Relaxed structures from a DFT study of a single Cu adatom on two layers of pseudomorphic Zn on Cu(100)

They can include metastable forms and reference structures, such as a clean host or a free molecule. Learned potentials proposed many of the starting structures, and made any amorphous part.

A clean slab (Cu64Zn32), relaxed in r2SCAN+rVV10 with the first 32 atoms held:
96
Lattice="10.0709 0 0 0 10.0709 0 0 0 24.4" pbc="T T F"
Cu 0 0 2
Cu 2.518 0 2
Cu 5.035 0 2
Cu 7.553 0 2
Cu 0 2.518 2
Cu 2.518 2.518 2
Cu 5.035 2.518 2
Cu 7.553 2.518 2
Cu 0 5.035 2
Cu 2.518 5.035 2
Cu 5.035 5.035 2
Cu 7.553 5.035 2
Cu 0 7.553 2
Cu 2.518 7.553 2
Cu 5.035 7.553 2
Cu 7.553 7.553 2
Cu 1.259 1.259 3.78
Cu 3.777 1.259 3.78
Cu 6.294 1.259 3.78
Cu 8.812 1.259 3.78
Cu 1.259 3.777 3.78
Cu 3.777 3.777 3.78
Cu 6.294 3.777 3.78
Cu 8.812 3.777 3.78
Cu 1.259 6.294 3.78
Cu 3.777 6.294 3.78
Cu 6.294 6.294 3.78
Cu 8.812 6.294 3.78
Cu 1.259 8.812 3.78
Cu 3.777 8.812 3.78
Cu 6.294 8.812 3.78
Cu 8.812 8.812 3.78
Cu 0 0 5.567
Cu 2.518 0 5.569
Cu 5.035 0 5.567
Cu 7.553 0 5.569
Cu 0 2.518 5.569
Cu 2.518 2.518 5.567
Cu 5.035 2.518 5.569
Cu 7.553 2.518 5.567
Cu 0 5.035 5.567
Cu 2.518 5.035 5.569
Cu 5.035 5.035 5.567
Cu 7.553 5.035 5.569
Cu 0 7.553 5.569
Cu 2.518 7.553 5.567
Cu 5.035 7.553 5.569
Cu 7.553 7.553 5.567
Cu 1.258 1.26 7.365
Cu 3.776 1.258 7.365
Cu 6.294 1.26 7.365
Cu 8.811 1.258 7.365
Cu 1.26 3.777 7.365
Cu 3.777 3.776 7.365
Cu 6.295 3.777 7.365
Cu 8.813 3.776 7.365
Cu 1.258 6.295 7.365
Cu 3.776 6.294 7.365
Cu 6.294 6.295 7.365
Cu 8.811 6.294 7.365
Cu 1.26 8.813 7.365
Cu 3.777 8.811 7.365
Cu 6.295 8.813 7.365
Cu 8.813 8.811 7.365
Zn 2.518 0 9.156
Zn 7.553 0 9.156
Zn 0 2.518 9.156
Zn 5.035 2.518 9.156
Zn 2.518 5.035 9.156
Zn 7.553 5.035 9.156
Zn 0 7.553 9.156
Zn 5.035 7.553 9.156
Zn 0 0 9.327
Zn 5.035 0 9.327
Zn 2.518 2.518 9.327
Zn 7.553 2.518 9.327
Zn 0 5.035 9.327
Zn 5.035 5.035 9.327
Zn 2.518 7.553 9.327
Zn 7.553 7.553 9.327
Zn 3.458 0.94 11.46
Zn 8.493 0.94 11.46
Zn 0.94 1.578 11.46
Zn 5.975 1.578 11.46
Zn 4.096 3.458 11.46
Zn 9.131 3.458 11.46
Zn 1.578 4.096 11.46
Zn 6.613 4.096 11.46
Zn 3.458 5.975 11.46
Zn 8.493 5.975 11.46
Zn 0.94 6.613 11.46
Zn 5.975 6.613 11.46
Zn 4.096 8.493 11.46
Zn 9.131 8.493 11.46
Zn 1.578 9.131 11.46
Zn 6.613 9.131 11.46

A clean slab (Cu64Zn32), relaxed in PBEsol with the first 32 atoms held:
96
Lattice="10.08 0 0 0 10.08 0 0 0 24.422" pbc="T T F"
Cu 0 0 2.002
Cu 2.52 0 2.002
Cu 5.04 0 2.002
Cu 7.56 0 2.002
Cu 0 2.52 2.002
Cu 2.52 2.52 2.002
Cu 5.04 2.52 2.002
Cu 7.56 2.52 2.002
Cu 0 5.04 2.002
Cu 2.52 5.04 2.002
Cu 5.04 5.04 2.002
Cu 7.56 5.04 2.002
Cu 0 7.56 2.002
Cu 2.52 7.56 2.002
Cu 5.04 7.56 2.002
Cu 7.56 7.56 2.002
Cu 1.26 1.26 3.784
Cu 3.78 1.26 3.784
Cu 6.3 1.26 3.784
Cu 8.82 1.26 3.784
Cu 1.26 3.78 3.784
Cu 3.78 3.78 3.784
Cu 6.3 3.78 3.784
Cu 8.82 3.78 3.784
Cu 1.26 6.3 3.784
Cu 3.78 6.3 3.784
Cu 6.3 6.3 3.784
Cu 8.82 6.3 3.784
Cu 1.26 8.82 3.784
Cu 3.78 8.82 3.784
Cu 6.3 8.82 3.784
Cu 8.82 8.82 3.784
Cu 0 0 5.572
Cu 2.52 0 5.574
Cu 5.04 0 5.572
Cu 7.56 0 5.574
Cu 0 2.52 5.574
Cu 2.52 2.52 5.572
Cu 5.04 2.52 5.574
Cu 7.56 2.52 5.572
Cu 0 5.04 5.572
Cu 2.52 5.04 5.574
Cu 5.04 5.04 5.572
Cu 7.56 5.04 5.574
Cu 0 7.56 5.574
Cu 2.52 7.56 5.572
Cu 5.04 7.56 5.574
Cu 7.56 7.56 5.572
Cu 1.259 1.261 7.372
Cu 3.779 1.259 7.372
Cu 6.299 1.261 7.372
Cu 8.819 1.259 7.372
Cu 1.261 3.781 7.372
Cu 3.781 3.779 7.372
Cu 6.301 3.781 7.372
Cu 8.821 3.779 7.372
Cu 1.259 6.301 7.372
Cu 3.779 6.299 7.372
Cu 6.299 6.301 7.372
Cu 8.819 6.299 7.372
Cu 1.261 8.821 7.372
Cu 3.781 8.819 7.372
Cu 6.301 8.821 7.372
Cu 8.821 8.819 7.372
Zn 2.52 0 9.164
Zn 7.56 0 9.164
Zn 0 2.52 9.164
Zn 5.04 2.52 9.164
Zn 2.52 5.04 9.164
Zn 7.56 5.04 9.164
Zn 0 7.56 9.164
Zn 5.04 7.56 9.164
Zn 0 0 9.335
Zn 5.04 0 9.335
Zn 2.52 2.52 9.335
Zn 7.56 2.52 9.335
Zn 0 5.04 9.335
Zn 5.04 5.04 9.335
Zn 2.52 7.56 9.335
Zn 7.56 7.56 9.335
Zn 3.461 0.941 11.47
Zn 8.501 0.941 11.47
Zn 0.941 1.579 11.47
Zn 5.981 1.579 11.47
Zn 4.099 3.461 11.47
Zn 9.139 3.461 11.47
Zn 1.579 4.099 11.47
Zn 6.619 4.099 11.47
Zn 3.461 5.981 11.47
Zn 8.501 5.981 11.47
Zn 0.941 6.619 11.47
Zn 5.981 6.619 11.47
Zn 4.099 8.501 11.47
Zn 9.139 8.501 11.47
Zn 1.579 9.139 11.47
Zn 6.619 9.139 11.47

A clean slab (Cu64Zn32), relaxed in RPBE with the first 32 atoms held:
96
Lattice="10.3891 0 0 0 10.3891 0 0 0 25.171" pbc="T T F"
Cu 0 0 2.063
Cu 2.597 0 2.063
Cu 5.194 0 2.063
Cu 7.792 0 2.063
Cu 0 2.597 2.063
Cu 2.597 2.597 2.063
Cu 5.194 2.597 2.063
Cu 7.792 2.597 2.063
Cu 0 5.194 2.063
Cu 2.597 5.194 2.063
Cu 5.194 5.194 2.063
Cu 7.792 5.194 2.063
Cu 0 7.792 2.063
Cu 2.597 7.792 2.063
Cu 5.194 7.792 2.063
Cu 7.792 7.792 2.063
Cu 1.299 1.299 3.9
Cu 3.896 1.299 3.9
Cu 6.493 1.299 3.9
Cu 9.091 1.299 3.9
Cu 1.299 3.896 3.9
Cu 3.896 3.896 3.9
Cu 6.493 3.896 3.9
Cu 9.091 3.896 3.9
Cu 1.299 6.493 3.9
Cu 3.896 6.493 3.9
Cu 6.493 6.493 3.9
Cu 9.091 6.493 3.9
Cu 1.299 9.091 3.9
Cu 3.896 9.091 3.9
Cu 6.493 9.091 3.9
Cu 9.091 9.091 3.9
Cu 0 0 5.739
Cu 2.597 0 5.742
Cu 5.194 0 5.739
Cu 7.792 0 5.742
Cu 0 2.597 5.742
Cu 2.597 2.597 5.739
Cu 5.194 2.597 5.742
Cu 7.792 2.597 5.739
Cu 0 5.194 5.739
Cu 2.597 5.194 5.742
Cu 5.194 5.194 5.739
Cu 7.792 5.194 5.742
Cu 0 7.792 5.742
Cu 2.597 7.792 5.739
Cu 5.194 7.792 5.742
Cu 7.792 7.792 5.739
Cu 1.297 1.3 7.588
Cu 3.895 1.297 7.588
Cu 6.492 1.3 7.588
Cu 9.089 1.297 7.588
Cu 1.3 3.897 7.588
Cu 3.897 3.895 7.588
Cu 6.494 3.897 7.588
Cu 9.092 3.895 7.588
Cu 1.297 6.494 7.588
Cu 3.895 6.492 7.588
Cu 6.492 6.494 7.588
Cu 9.089 6.492 7.588
Cu 1.3 9.092 7.588
Cu 3.897 9.089 7.588
Cu 6.494 9.092 7.588
Cu 9.092 9.089 7.588
Zn 2.597 0 9.437
Zn 7.792 0 9.437
Zn 0 2.597 9.437
Zn 5.194 2.597 9.437
Zn 2.597 5.194 9.437
Zn 7.792 5.194 9.437
Zn 0 7.792 9.437
Zn 5.194 7.792 9.437
Zn 0 0 9.617
Zn 5.194 0 9.617
Zn 2.597 2.597 9.617
Zn 7.792 2.597 9.617
Zn 0 5.194 9.617
Zn 5.194 5.194 9.617
Zn 2.597 7.792 9.617
Zn 7.792 7.792 9.617
Zn 3.559 0.962 11.868
Zn 8.754 0.962 11.868
Zn 0.962 1.635 11.868
Zn 6.156 1.635 11.868
Zn 4.233 3.559 11.868
Zn 9.427 3.559 11.868
Zn 1.635 4.233 11.868
Zn 6.83 4.233 11.868
Zn 3.559 6.156 11.868
Zn 8.754 6.156 11.868
Zn 0.962 6.83 11.868
Zn 6.156 6.83 11.868
Zn 4.233 8.754 11.868
Zn 9.427 8.754 11.868
Zn 1.635 9.427 11.868
Zn 6.83 9.427 11.868
